Computed values

Within transition-state theory on ωB97M-V//r2SCAN+rVV10, the reaction N-H* + IiPr → N* and (IiPr·H)* (IiPr = 1,3-diisopropylimidazol-2-ylidene) on amorphous Si3N4 with 4.3 NH2 and 4.3 NH per nm² (2.33 nm² cell, gas at 10 Pa) (remark: r2SCAN+rVV10 missed its lab check on sticking probabilities; its edge-sharing tetrahedra may be unusually reactive; one patch of a glass that a learned potential made; the slab has a lower form) is found to have a Arrhenius activation energy of the reaction from the adsorbed state (250 °C) of 0.51 eV, a log10 of the rate constant of the reaction from the adsorbed state in s⁻¹ (250 °C) of 7.4, a log10 of the reverse rate constant in s⁻¹ (250 °C) of 11.3 and a log10 of the forward rate per site in s⁻¹, ignoring the reverse reaction (250 °C) of 3.9.

Within rev-vdW-DF2, a single Ru adatom on bare TiN(111), ending in Ti (remark: the program warned about an electronic state) is found to have a distance to the nearest Ti atom (at its lowest site) of 2.40 Å, a height above the clean surface's outermost atom (at its lowest site) of 1.78 Å, a Bader charge (at its lowest site) of -1.09 e and a magnitude of its Hirshfeld spin moment (at its lowest site) of 0.06 μB.

A Ga atom (neighbours O at 1.83, 1.87, 1.88 and 1.92 Å; nearest metal Zn at 2.89 Å; 2.22 Å from the defect) at an O vacancy (charge +2; the missing O was bonded to 2 In and 2 Ga; nearest metals Ga at 2.2 Å, In at 2.3 Å, Ga at 2.3 Å, In at 2.7 Å and Zn at 3.0 Å) in amorphous InGaZnO4 (a-InGaZnO4) was studied in HSE06 ΔSCF on r2SCAN geometries (remark: not checked against measurements; a learned potential made the glass; includes a lasting rearrangement of the glass; without the cell's charged background, about 0.2 eV higher per unit of positive charge), where its core-level Ga 2p binding-energy shift (relative to its element's mean in the defect-free film) equals 0.92 eV.

the gas-phase reaction CoCp(CO)2 + C6H5OH → Co(OC6H5)(CO)2 + CpH (second reactant: a molecular model of a phenolic hydroxyl; surface modeled: an oxidised carbon mask, or a resist) was studied in ωB97M-V//ωB97X-D3(BJ), where its Eckart tunneling factor at the highest transition state (100 °C, triplet path) equals 1, its Eckart tunneling factor at the highest transition state (200 °C, triplet path) equals 1, its Eckart tunneling factor at the highest transition state (300 °C, triplet path) equals 1 and its Eckart tunneling factor at the highest transition state (400 °C, triplet path) equals 1.

the rupture of the Si–N bond of Si(OH)3-N(SiH3)2 (a molecular model of silicon nitride) by a water molecule aided by the H2PO4⁻ anion under aqueous conditions (microsolvated by 3 extra waters, 1 mol/L etchant, associative route) was studied in ωB97M-V/SMD//B3LYP-D4 (remark: this method missed its lab check; ωB97M-V's Si-N barriers are far below those from measured etch rates), where its gas-phase electronic part of the Gibbs energy barrier at 25 °C equals -40.4 kJ/mol, its continuum solvation part of the Gibbs energy barrier at 25 °C equals 56.6 kJ/mol, its zero-point part of the Gibbs energy barrier at 25 °C equals 7.8 kJ/mol, its thermal enthalpy part of the Gibbs energy barrier at 25 °C equals -2.1 kJ/mol and its entropic (-TΔS) part of the Gibbs energy barrier at 25 °C equals 60.3 kJ/mol.

Mn at the grain boundary of a Σ7 (321)[-111] symmetric tilt bicrystal of fcc Rh (substitutional (Rh replaced), solute loading 1.23 atoms per nm²) was studied in DFT-PBEsol, where its magnetic moment of the Mn solute equals 3.09 μB.

the reaction Al(CH3)* → Al* + CH3* on Al/Rh-terminated RhAl(110) was studied in harmonic transition-state theory on rev-vdW-DF2 (remark: this method missed its lab check on barriers), where its log10 of the forward rate constant in s⁻¹ (200 °C) equals -3.0, its log10 of the forward rate constant in s⁻¹ (300 °C) equals -0.4, its log10 of the forward rate constant in s⁻¹ (400 °C) equals 1.5 and its log10 of the backward rate constant in s⁻¹ (300 °C, per site at unit coverages) equals 8.5.

(ethylcyclopentadienyl)(pyrrolyl)ruthenium adsorbed on a full inhibitor layer of (dimethylamino)trimethylsilane (bound by SiMe3(NMe2) → SiC5H14N* + ½ H2; 1.9 per nm²), less one molecule per cell, on Ru (0001), bare (1.57 nm² of surface per supercell) was studied in transition-state theory on optB88-vdW//r2SCAN+rVV10 (remark: not checked against measurements; with estimated vibrations), where its Arrhenius activation energy of molecular desorption (250 °C) equals 2.27 eV, its log10 of the rate constant of molecular desorption in s⁻¹ (150 °C) equals -8.9, its log10 of the rate constant of molecular desorption in s⁻¹ (250 °C) equals -3.7 and its log10 of the rate constant of molecular desorption in s⁻¹ (350 °C) equals -0.3.

Within r2SCAN+rVV10, dysprosium-doped HfO2 in the polar Pca2_1 phase, Dy on 12.5% of cation sites with compensating V_O on 3.12% of O sites (fully relaxed, single Hf28Dy4O62 SQS) is found to have a density of 10.157 g/cm³ and an effective polar phonon frequency of 290 cm-1.

the gas-phase reaction Te(iPr)2 + H2O → Te(iPr)(OH) + C3H8 was studied in ωB97M(2)//PBE0-D3(BJ) (remark: not checked against measurements; the barrier from the reactants' complex may be much higher), where its activation enthalpy at 298 K (one step, from separated reactants) equals 249.3 kJ/mol.

Within scalar-relativistic LDA, a single gas-phase pair of neutral Mg and Hf atoms (energies in the center-of-mass system, classical scattering by the repulsive branch of the lowest state identified) (remark: not checked against measurements) is found to have a momentum-transfer cross section (at 100 eV) of 3.78 Å², a momentum-transfer cross section (at 300 eV) of 2.19 Å², a momentum-transfer cross section (at 1000 eV) of 1.12 Å² and a momentum-transfer cross section (at 3000 eV) of 0.565 Å².

The N–Ge complex (N_i–Ge_Si) in c-silicon (charge 0, spin 1/2, about Cs symmetry, nucleus: Si with 4 Si at 2.33 to 2.36 Å, 3.73 Å from the atom with the most spin, mean of 2 alike) was studied in DFT-HSE06 (remark: the isotropic part lacks core polarization), where its principal ²⁹Si hyperfine value (smallest in size) equals -20.2 MHz, its principal ²⁹Si hyperfine value (middle in size) equals -21.1 MHz and its principal ²⁹Si hyperfine value (largest in size) equals -30.8 MHz.

Within r2SCAN+rVV10, (Ge, Ti)-codoped t-Hf0.5Zr0.5O2 (P42/nmc) with dopants on 3.12% and 3.12% of cation sites, respectively (fully relaxed, single Hf15Zr15GeTiO64 SQS) (remark: not checked against measurements) is found to have a shortest edge of the pseudocubic cell of 5.054 Å, a middle edge of the pseudocubic cell of 5.057 Å and a longest edge of the pseudocubic cell of 5.200 Å.

Within DD-RSH-CAM, a Pt atom occupying a Zr lattice site in ZrO2 (zirconia) (Pca21) (remark: spin-orbit coupling matters here, and is left out; less sure for a partly filled d or f shell; a charge may not be stable) is found to have a transition level above valence band (0/-1) of 3.42 eV, a transition level below conduction band (0/-1) of 3.04 eV, a transition level above valence band (-1/-2) of 3.46 eV and a transition level below conduction band (-1/-2) of 3.01 eV.

Within DFT-r2SCAN, an In atom (bonded to 5 O; 3.03 Å from the defect) at interstitial H (charge -1; as a hydroxyl; nearest metals Ga at 2.4 Å, In at 2.6 Å, Ga at 2.6 Å, In at 3.0 Å and Zn at 3.1 Å) in amorphous oxide with a metal composition of In:Ga:Zn = 2:3:1 (remark: such values missed their lab check, which had only other elements; a learned potential made the glass; metals trap two of the electrons, and in HSE06 such forms are almost never as stable as charge +1) is found to have a quadrupole coupling C_Q of ¹¹⁵In of 192 MHz and a field-gradient asymmetry η of 0.87.

a single gas-phase pair of neutral Al and Ba atoms (lowest-energy state found, zero impact parameter, as a function of c.m. collision energy) was studied in scalar-relativistic Hartree-Fock (remark: not checked against measurements), where its distance of closest approach (at 1 eV) equals 2.456 Å, its distance of closest approach (at 3 eV) equals 2.195 Å, its distance of closest approach (at 10 eV) equals 1.817 Å, its distance of closest approach (at 30 eV) equals 1.477 Å, its distance of closest approach (at 100 eV) equals 1.110 Å and its distance of closest approach (at 300 eV) equals 0.807 Å.

Within transition-state theory on HSE06-D3(BJ)//r2SCAN+rVV10, bis(cyclopentadienyl)cobalt adsorbed on amorphous SiO2 with 4.1 OH/nm² (1.45 nm² of surface per supercell) (remark: not checked against measurements; one patch of a glass that a learned potential made; the slab has a lower form) is found to have a Arrhenius activation energy of molecular desorption (250 °C) of 0.86 eV, a log10 of the rate constant of molecular desorption in s⁻¹ (150 °C) of 6.8, a log10 of the rate constant of molecular desorption in s⁻¹ (250 °C) of 8.8, a log10 of the rate constant of molecular desorption in s⁻¹ (350 °C) of 10.1 and a log10 of the rate constant of molecular desorption in s⁻¹ (450 °C) of 11.0.

One CO molecule in non-crystalline Si4O5N2 (transition state, bottleneck of one cell, ring atoms: 6 Si, 1 N and 5 O, center to nearest atom of unperturbed glass: 1.98 Å, shortest contact: 2.39 Å for C–O) was studied in r2SCAN+rVV10 (remark: a learned potential made the glass; for the intact gas, which may also react with the glass), where its Bader charge of the molecule equals -0.06 e, its bond length in the molecule equals 1.146 Å, its largest displacement of an atom of the glass equals 0.50 Å and its strain energy of the glass equals 0.58 eV.

the reaction CHCHCHCHCCHC* → CCHCHCHCCHC* + H* on Ni(111) was studied in r2SCAN+rVV10//rev-vdW-DF2 (remark: the same calculation in rev-vdW-DF2 missed its lab check), where its activation barrier from the adsorbed reactant equals 0.49 eV.

A C atom (bonded to 2 H and 2 C; one of 2 alike) of gaseous tetrahydrofuran (THF) (isolated molecule) was studied in RPBE ΔSCF on r2SCAN+rVV10 geometries, where its core-level C 1s binding energy (from the vacuum level, calibrated to one measured line) equals 290.78 eV and its core-level C 1s binding-energy shift (relative to C bonded to 4 H in gaseous CH4) equals -0.06 eV.

Al(CH3CH(CH2)CH3)2* on Al/Ir-terminated IrAl(110) was studied in rev-vdW-DF2 (remark: this method missed its lab check), where its formation energy (against Al(s), CH4(g) and H2(g)) equals 2.89 eV.

Within HSE06-D3(BJ)//r2SCAN+rVV10, the reaction La* + 3 F* + TMEDA(g) → La vacancy + LaF3(TMEDA)(g) (TMEDA = tetramethylethylenediamine) at a top La atom (originally bonded to 9 F) on LaF3(0001) (1.33 nm² cell) (remark: not checked against measurements) is found to have an overall reaction energy per atom removed of 4.11 eV.

Within DFT-PBEsol, a 2-atom ruthenium nucleus on the clean α-Al2O3(0001) surface (lowest-energy isomer identified, without surface reaction) (remark: the same calculation in r2SCAN+rVV10 missed its lab check; the flat form isn't level) is found to have a binding energy per atom against isolated adatoms (positive if bound) of 1.64 eV, an energy to detach one atom as an isolated adatom of 3.27 eV, an energy per atom relative to the bulk metal of 3.93 eV and a binding energy per atom against free atoms (positive if bound) of 3.84 eV.

the reaction MoH2Cp2* + H* → MoHCp2* + H2* on Si-terminated tetragonal MoSi2(112) was studied in optB88-vdW//rev-vdW-DF2 (remark: this method puts whole depositions too far uphill), where its reaction energy (each species adsorbed separately) equals 0.11 eV.